According to HSE06 hybrid DFT, Hg3ZnS4 in Amm2 has a calculated smallest valence-to-conduction band gap at the same k-point of 0.920 eV. At the HSE06 hybrid DFT level, In2Zn5Se8 in I-4m2 (same cell size and shape as Zn5In2S8) shows a calculated smallest valence-to-conduction band gap at the same k-point of 2.323 eV. At the DFT-LDA level, indium beta-alumina (Al11InO17) (ε_biax = +1% in the (10-10) plane) shows a calculated smallest valence-to-conduction band gap at the same k-point of 3.803 eV. At the ωB97X level, ordered Hf0.5Zr0.5SiC2 in P3m1 shows a calculated smallest valence-to-conduction band gap at the same k-point of 5.899 eV and a median of the optical transition energies of 10.23 eV. At the HSE06+D3(BJ) level, AlSH in P1 shows a calculated smallest valence-to-conduction band gap at the same k-point of 3.572 eV. At the r2SCAN meta-GGA level, VBa3N3 in Cmcm shows a calculated smallest valence-to-conduction band gap at the same k-point of 0.372 eV. According to HSE06 hybrid DFT, KHCl2 in R-3m has a calculated smallest valence-to-conduction band gap at the same k-point of 6.593 eV, an arithmetic mean of the Voigt and Reuss shear moduli of 2.30 GPa, a Young's modulus E in the Hill approximation of 6.47 GPa, a C11 of 13.67 GPa, a C12 of 8.20 GPa and a C13 of 9.90 GPa. At the MN12-SX level, α-quartz GeO2 in P3121 shows a calculated smallest valence-to-conduction band gap at the same k-point of 5.261 eV. In the lab, it shows a band gap of 6.6 eV (hexagonal, quartz type).